## Li7Ge2AsO10 (C2/m)
DFT-HSE06 results
computed band-gap energy: 5.53 eV

## tetragonal CaCl₄Cs₂ (No. 139)
DFT-HSE06 results
computed band-gap energy: 6.42 eV

## orthorhombic BNb₂SiTa (No. 63)
DFT-PBE results
computed band-gap energy: 0.00 eV

## orthorhombic CoMnPt (No. 44)
DFT-r2SCAN results
computed band-gap energy: 0.00 eV